We ran LDA on KLiB<sub>2</sub>O<sub>4</sub> (I-4, no. 82) and found that its mean electron effective mass is 0.72 electron masses.

When BaAl<sub>2</sub>SiSe<sub>6</sub> (P1, no. 1) ((010) plane strained biaxially by +1.2%) is calculated with HSE, the calculated smallest direct gap is 3.504 eV, the energy relative to the unstrained cell is 1.246 meV/atom and the mean in-plane stress, positive in tension is 0.598 GPa.